Formula; System; Functional; Remark; Result
oxygen-vacancy–nitrogen complex near the interface of an amorphous Al2O3 film on amorphous InGaZn4O7; distance from interface 1 into the amorphous InGaZn4O7: 6.4 Å; HSE06; "one site in one model; a lower structure may be missing; the passivant doesn't stay bonded at the defect; a nearby site is lower; a lower state of another sort isn't counted; includes a wider rearrangement of the stack; not checked against measurements"; passivation reaction energy (negative if exothermic) exchanging atoms with N2 molecules (Fermi level at mid-gap of amorphous InGaZn4O7) 1.99 eV
m-HfO2(001) on a-SiO2; "Si atom (bonded to 4 O at 1.58 to 1.79 Å; 2.3 Å from the defect's centre; 6.2 Å into the amorphous SiO2 from the other interface) at an O vacancy (charge +2; 6.2 Å into the amorphous SiO2 from the interface) in a stack"; HSE06; "one small model of the interface; includes a wider rearrangement of the stack; not converged with the cell's size"; intrinsic-atomic-orbital (IAO) charge of Si (ground state) 1.84 e